rev-vdW-DF2 run on AbC AcB-stacked SnSSe on HfSe2, with SnSSe ordered S-Sn-Se from the bottom, sites lettered from the bottom, anions in capitals, strained to a common lattice (remark: not checked against measurements; rough, as the gap is nearly or fully closed) finished: valence band edge E_v relative to the vacuum above the top surface = -5.411 eV, CBM energy referenced to the top-surface vacuum level = -5.322 eV
DFT (LDA) run on top-layer SnSSe (S-Sn-Se from the bottom) over bottom-layer GaSe, AbbA BcA stacking, sites lettered from the bottom, anions in capitals, strained to a common lattice (remark: not checked against measurements) finished: valence band edge E_v relative to the vacuum above the top surface = -5.746 eV, CBM energy referenced to the top-surface vacuum level = -5.293 eV
rev-vdW-DF2 run on a bilayer of ZrSSe (S-Zr-Se from the bottom) on SnSe2 in AbC BcA stacking, sites lettered from the bottom, anions in capitals, strained to a common lattice (remark: not checked against measurements) finished: valence band edge E_v relative to the vacuum above the top surface = -6.002 eV, CBM energy referenced to the top-surface vacuum level = -5.529 eV
rev-vdW-DF2 run on AbC BaC-stacked ZrSSe on PtSe2, with ZrSSe ordered Se-Zr-S from the bottom, sites lettered from the bottom, anions in capitals, strained to a common lattice (remark: not checked against measurements) finished: valence band edge E_v relative to the vacuum above the top surface = -5.741 eV, CBM energy referenced to the top-surface vacuum level = -5.357 eV
DFT (LDA) run on bilayer of α-In2Se3-type Al2Te3 (fourfold side up) on α-In2Se3-type Al2Te3 (fourfold side down) in AbBcA CaBbC stacking, sites lettered from the bottom, anions in capitals (remark: not checked against measurements) finished: valence band edge E_v relative to the vacuum above the top surface = -4.331 eV, CBM energy referenced to the top-surface vacuum level = -3.758 eV
DFT-r2SCAN run on monolayer of NbOI2-structured NbOFCl with its F above and its Cl below, relaxed from a polar start (remark: not checked against measurements; another form is lower than the polar one) finished: valence band edge E_v relative to the vacuum above the top surface = -6.646 eV, CBM energy referenced to the top-surface vacuum level = -5.861 eV
DFT (LDA) run on a parallel bilayer of MgCl2 in AbC AbC stacking, sites lettered from the bottom, anions in capitals (remark: not checked against measurements) finished: valence band edge E_v relative to the vacuum above the top surface = -8.271 eV, CBM energy referenced to the top-surface vacuum level = -2.442 eV
HSE06 on r²SCAN+rVV10 geometries run on bilayer of GaSe-type Ga2SSe (S-Ga-Ga-Se from the bottom) on GaS in AbbA CaaC stacking, sites lettered from the bottom, anions in capitals, strained to a common lattice (remark: not checked against measurements) finished: highest valence-band energy minus the top-side vacuum energy, at 0.14 of the way from the Γ point to the K point = -6.217 eV, fraction of the VBM probability density in layer 1 from the bottom = 51 %, fraction of the VBM probability density in layer 2 from the bottom = 49 %, CBM energy at the M point referenced to the top-surface vacuum level = -3.419 eV, share of the CBM partial charge density in layer 1 from the bottom = 79 %, share of the CBM partial charge density in layer 2 from the bottom = 21 %
rev-vdW-DF2 run on a bilayer of GaSe-type In2SeTe (Se-In-In-Te from the bottom) on GaSe-type In2SeTe (Te-In-In-Se from the bottom) in AbbA BccB stacking, sites lettered from the bottom, anions in capitals (remark: not checked against measurements) finished: valence band edge E_v relative to the vacuum above the top surface = -5.371 eV, CBM energy referenced to the top-surface vacuum level = -4.606 eV
rev-vdW-DF2 run on bilayer of GaSe-type Ga2SSe (Se-Ga-Ga-S from the bottom) on SnS2 in AbC BccB stacking, sites lettered from the bottom, anions in capitals, strained to a common lattice (remark: not checked against measurements) finished: valence band edge E_v relative to the vacuum above the top surface = -6.252 eV, CBM energy referenced to the top-surface vacuum level = -5.640 eV
r²SCAN+rVV10 run on AbbA CbbC-stacked GaSe-type Ga2SSe bilayer, upper layer S-Ga-Ga-Se and lower layer Se-Ga-Ga-S from the bottom, sites lettered from the bottom, anions in capitals (remark: not checked against measurements) finished: highest valence-band energy minus the top-side vacuum energy, at 0.14 of the way from the Γ point to the K point = -5.838 eV, fraction of the VBM probability density in layer 1 from the bottom = 50 %, fraction of the VBM probability density in layer 2 from the bottom = 50 %, CBM energy at the M point referenced to the top-surface vacuum level = -3.671 eV, share of the CBM partial charge density in layer 1 from the bottom = 50 %, share of the CBM partial charge density in layer 2 from the bottom = 50 %
r²SCAN+rVV10 run on single layer SiGeSe2 of SnS type (upper: Si and Se, lower: Ge and Se), relaxed from a polar start (remark: not checked against measurements; another form is lower than the polar one) finished: valence band top relative to E_vac above the layer, at k = 0.76 k_X on Γ–X = -5.417 eV, CB edge position (0.77 of the way from the zone centre to Y) vs. top vacuum level = -3.878 eV
PBEsol with spin-orbit coupling run on an α-In2Se3-type monolayer of Ga2O3, relaxed from a polar start, fourfold metal below and sixfold above (remark: not checked against measurements) finished: K-point valence band edge referenced to the upper vacuum level = -8.568 eV, E_CBM at Γ w.r.t. the vacuum above the top surface = -7.113 eV
DFT (LDA) run on GaInSSe2 monolayer of the α-In2Se3 structure type, stacked Se-Ga-S-In-Se upward from the bottom, the polar form is the one with its fourfold metal below, in the reversed form with its fourfold metal above, on the polar form's lattice (remark: not checked against measurements) finished: valence band edge E_v relative to the vacuum above the top surface = -5.477 eV, CBM energy referenced to the top-surface vacuum level = -4.084 eV
r²SCAN+rVV10 run on bilayer of BiTeI (Te-Bi-I from the bottom) in AbC BaC stacking, sites lettered from the bottom, anions in capitals (remark: not checked against measurements) finished: highest valence-band energy minus the top-side vacuum energy, at 0.24 of the way from the Γ point to the K point = -6.145 eV, fraction of the VBM probability density in layer 1 from the bottom = 7 %, fraction of the VBM probability density in layer 2 from the bottom = 93 %, E_CBM at Γ w.r.t. the vacuum above the top surface = -4.698 eV, share of the CBM partial charge density in layer 1 from the bottom = 90 %, share of the CBM partial charge density in layer 2 from the bottom = 10 %
rev-vdW-DF2 run on bilayer of SnSSe (Se-Sn-S from the bottom) on SnSSe (S-Sn-Se from the bottom) in AbC BcA stacking, sites lettered from the bottom, anions in capitals (remark: not checked against measurements) finished: valence band edge E_v relative to the vacuum above the top surface = -6.458 eV, CBM energy referenced to the top-surface vacuum level = -5.893 eV
HSE06 on r²SCAN+rVV10 geometries run on bilayer van der Waals heterostructure of CdCl2 on ZrSe2 in the antiparallel AbC BaC configuration, sites lettered from the bottom, anions in capitals, strained to a common lattice (remark: not checked against measurements) finished: valence band edge E_v at the zone centre relative to the vacuum above the top surface = -6.172 eV, fraction of the VBM probability density in layer 1 from the bottom = 100 %, fraction of the VBM probability density in layer 2 from the bottom = 0.00 %, CBM energy at the M point referenced to the top-surface vacuum level = -4.954 eV, share of the CBM partial charge density in layer 1 from the bottom = 100 %, share of the CBM partial charge density in layer 2 from the bottom = 0.00 %
DFT (LDA) run on bilayer of MoSiGeN4 (N-Si-N-Mo-N-Ge-N from the bottom) on MoSi2N4 in AbBcBbA CaAbAaC stacking, sites lettered from the bottom, anions in capitals, strained to a common lattice (remark: not checked against measurements) finished: valence band edge E_v relative to the vacuum above the top surface = -6.020 eV, CBM energy referenced to the top-surface vacuum level = -4.634 eV
HSE06 on r²SCAN+rVV10 geometries run on bilayer of GaSe-type GaInS2 (S-Ga-In-S from the bottom) on GaSe-type GaInS2 (S-In-Ga-S from the bottom) in AbbA BaaB stacking, sites lettered from the bottom, anions in capitals (remark: not checked against measurements) finished: highest valence-band energy minus the top-side vacuum energy, at 0.14 of the way from the Γ point to the K point = -6.864 eV, fraction of the VBM probability density in layer 1 from the bottom = 50 %, fraction of the VBM probability density in layer 2 from the bottom = 50 %, E_CBM at Γ w.r.t. the vacuum above the top surface = -4.344 eV, share of the CBM partial charge density in layer 1 from the bottom = 50 %, share of the CBM partial charge density in layer 2 from the bottom = 50 %
DFT (LDA) run on an α-In2Se3-type monolayer of In2SeTe2 (Te-In-Se-In-Te from the bottom), relaxed from a polar start, fourfold metal below and sixfold above (remark: not checked against measurements) finished: valence band edge E_v relative to the vacuum above the top surface = -5.730 eV, CBM energy referenced to the top-surface vacuum level = -4.876 eV
optB86b-vdW run on a 6-layer stack of WS2 in AbA CaC AbA BcB AbA BcB stacking, sites lettered from the bottom, anions in capitals (remark: not checked against measurements) finished: valence band edge E_v relative to the vacuum above the top surface = -5.352 eV, CBM energy referenced to the top-surface vacuum level = -4.281 eV
PBEsol with spin-orbit coupling run on an α-In2Se3-type monolayer of Al2Se2Te (Se-Al-Se-Al-Te from the bottom), the polar form is the one with its fourfold metal below, in the reversed form with its fourfold metal above, on the polar form's lattice (remark: not checked against measurements) finished: valence band edge E_v at the zone centre relative to the vacuum above the top surface = -4.712 eV, conduction band edge position E_c relative to the upper vacuum level, at 0.96 of the way from the zone center to M = -2.986 eV
optB86b-vdW run on a 6-layer stack of BN in Ab Bc Ca Ab Ca Bc stacking, sites lettered from the bottom, anions in capitals (remark: not checked against measurements) finished: valence band edge E_v relative to the vacuum above the top surface = -5.862 eV, CBM energy referenced to the top-surface vacuum level = -1.904 eV
rev-vdW-DF2 run on AbC AcB-stacked SnSSe on PtSe2, with SnSSe ordered S-Sn-Se from the bottom, sites lettered from the bottom, anions in capitals, strained to a common lattice (remark: not checked against measurements; rough, as the gap is nearly or fully closed) finished: valence band edge E_v relative to the vacuum above the top surface = -5.402 eV, CBM energy referenced to the top-surface vacuum level = -5.342 eV